DFT results

Task: estimate the DFT-r2SCAN result for rock-salt chromium monocarbide ((001) biaxial strain, ε<sub>∥</sub> = -3%, ε<sub>⊥</sub> = 0).
Answer: magnetic moment per atom 0.91 μ_B/atom

Q: What does DFT-HSE06 give for Li<sub>4</sub>Co<sub>7</sub>O<sub>16</sub> (space group P2<sub>1</sub>)?
A: The magnetic moment per atom is 0.41 μ_B/atom.

Q: What does DFT-r2SCAN give for Mn<sub>2</sub>Fe<sub>3</sub>Al<sub>4</sub> (space group P-3m1) (12 GPa)?
A: The magnetic moment per atom is 1.33 μ_B/atom.

Task: estimate the r2SCANh result for CrPt2In (space group P4/mmm) (-1.2% biaxial strain in the (001) plane).
Answer: magnetic moment per atom 0.00 μ_B/atom

Task: estimate the LDA (VWN) result for fcc iron (-1.5% axial strain along [110] at fixed cross-section).
Answer: magnetic moment per atom 2.45 μ_B/atom
When Fe (fcc, Fm-3m) is measured, the saturation moment per atom is 2.5 μB (film, metastable fcc, epitaxial, high-spin, lattice constant 3.65 A).

Q: What does DFT-PBEsol give for MnAl<sub>2</sub> (space group P4/mmm)?
A: The magnetic moment per atom is 0.39 μ_B/atom.

Q: What does optB86b-vdW give for Ba<sub>2</sub>MnNiAs<sub>2</sub>N (space group P1) (↑↑↓ spin order)?
A: The magnetic moment per atom is 0.07 μ_B/atom.

Q: What does DFT (LDA) give for PtNi<sub>4</sub> (space group I4/m) (under biaxial strain of +0.8% in the (001) plane)?
A: The magnetic moment per atom is 0.56 μ_B/atom.

Task: estimate the DFT-PBEsol result for NpPd2Si2 (space group I4/mmm) (+3.6% biaxial strain in the (110) plane, other dimensions held) (remark: not the ground state).
Answer: magnetic moment per atom 0.78 μ_B/atom

Q: What does DFT-r2SCAN give for ReRu<sub>2</sub>Sb (space group Fm-3m) (same cell size and shape as MnRu<sub>2</sub>Sb)?
A: The magnetic moment per atom is 0.96 μ_B/atom.

Q: What does WC give for FePt<sub>6</sub>Ni (space group P4/mmm) (under biaxial strain of +1% in the (001) plane)?
A: The magnetic moment per atom is 0.60 μ_B/atom.

Task: estimate the vdW-DF2 result for Co5CuAl4 (space group P4/mmm) (at 5 GPa).
Answer: magnetic moment per atom 0.00 μ_B/atom